Simulation summary

Crystal & Symmetry & System & Method & Remark & VBM depth below vacuum [eV] & experimental value \\
\hline
MoSnPtSe$_{6}$ & R3 & 2D slab, 1-layer & r2SCAN+rVV10 & doubtful & 5.38 & - \\
ZrO$_{2}$ (zirconia) & - & (001) surface slab, thickness t ≈ 8 Å & HSE06@PBE & - & 6.39 & - \\
wurtzite aluminum arsenide(10$\bar{1}$0) slab & P6$_{3}$mc & 13.9 Å thick film & GGA-PBE & - & 5.21 & AlAs (F-43m): ionisation energy 6 eV \\
In2NAs & Pmn21 & (100) surface, 3.9 Å film & HSE & - & 5.69 & - \\
wurtzite magnesium selenide(11$\bar{2}$0) slab & P6$_{3}$mc & 6.3 Å thick film & r2SCAN+D3(BJ) & - & 6.30 & - \\
SnHfS$_{4}$ & - & (110) surface slab, approx. thickness: 8 Å, orientation: {100} (parent cubic basis), substitution: Te for outermost S & LDA & - & 5.80 & - \\
InSc$_{2}$YN$_{4}$(100) slab & I4/mmm & 11.6 Å thick film & HSE & - & 4.30 & - \\
Li$_{3}$Cl$_{2}$I(100) slab & I4/mmm & 11.6 Å thick film & LAK & - & 5.34 & - \\